amorphous SiO2 with 4.1 OH per nm², reaction O-H* + O-Ni(C5H5)* → (O)2Ni* + CpH (later ligand exchange; following O-H* + NiCp2 → O-Ni(C5H5)* + CpH; the grafted Ni is bonded to one O and one OH of the surface), 1.45 nm² cell; transition-state theory on r2SCAN+rVV10 (remark: this method missed its lab check on barriers; a higher saddle may lie on the way; a lower path may exist; one patch of a glass that a learned potential made; the products lie above the transition state); log₁₀ of the first-order rate constant for barrier crossing at 100 °C, in s⁻¹ -1.8; log₁₀ of the first-order rate constant for barrier crossing at 200 °C, in s⁻¹ 1.3; log₁₀ of the first-order rate constant for barrier crossing at 300 °C, in s⁻¹ 3.3; log₁₀ of the first-order rate constant for barrier crossing at 400 °C, in s⁻¹ 4.7
otherwise H-covered Si(001)-(2×1) with SB steps (rebonded), reaction SiH2CH3* + H* → SiH2* + CH4(g) (elimination from an adsorbed fragment; the group's CH3 leaves with the other site's H) at two neighbouring rebonded atoms at a step's foot (Si-SiH2CH3 and Si-H), slab model with a 4.73 nm² lateral cell; transition-state theory on HSE06-D3(BJ)//r2SCAN+rVV10 with a ωB97M-V cluster correction (remark: not checked against measurements); log10 of the rate constant in s⁻¹ from the start of the path at 400 °C -10.2; log10 of the rate constant in s⁻¹ from the start of the path at 600 °C -4.9; log10 of the rate constant in s⁻¹ from the start of the path at 800 °C -1.5; log10 of the rate constant in s⁻¹ from the start of the path at 1000 °C 0.8
(110) surface of germanium with every outermost atom terminated by a single hydrogen atom, etch step (*Ge)(*GeH)GeCl2 → the surface without it + GeCl2(g) (GeCl2 leaving; once the site has reacted with 1 HCl), simulation box with 1.36 nm² in-plane area; transition-state theory on HSE06-D3(BJ)//r2SCAN+rVV10 with a ωB97M-V cluster correction (remark: r2SCAN+rVV10 missed its lab check on barriers); base-10 logarithm of the rate constant k (s⁻¹) for crossing the activation barrier at 25 °C -7.1; base-10 logarithm of the rate constant k (s⁻¹) for crossing the activation barrier at 250 °C 2.0; base-10 logarithm of the rate constant k (s⁻¹) for crossing the activation barrier at 600 °C 6.9
NH₂/NH-terminated β-Si₃N₄(0001) (6.0 and 6.0 nm⁻², respectively), reaction N-Zr(C5H5)(NMe2)2* + N2H4 → N-Zr(C5H5)(NMe2)(NHNH2)* + HNMe2 (co-reactant's ligand exchange; following N-H* + ZrCp(NMe2)3 → N-Zr(C5H5)(NMe2)2* + HNMe2; the grafted Zr is bonded to one NH of the surface), simulation box cross-sectional area: 1.50 nm2; transition-state theory on HSE06-D3(BJ)//r2SCAN+rVV10 (remark: r2SCAN+rVV10 missed its lab check on barriers); log10 of the rate constant (s⁻¹) for reaction from the adsorbed state at 300 °C 4.7; log10 of the rate constant (s⁻¹) for reaction from the adsorbed state at 400 °C 5.8